Simulation summary

1. LaSc2N3 in P-3m1: r²SCAN theoretical density 5.53 g/cc, energy relative to the most stable decomposition products 178 meV/atom, cohesive energy per atom 6.18 eV/atom